* W3MoS8 (space group P-6m2), S vacancy, site 2h at 1/3 2/3 0.44, in the growth that favours it most: r2SCAN+rVV10 with HSE06 band edges formation energy E_f of the defect with charge 0 for a Fermi level at the top of the valence band 1.69 eV, formation energy E_f of the defect with charge -1 for a Fermi level at the top of the valence band 2.51 eV, formation energy E_f of the defect with charge -2 for a Fermi level at the top of the valence band 4.10 eV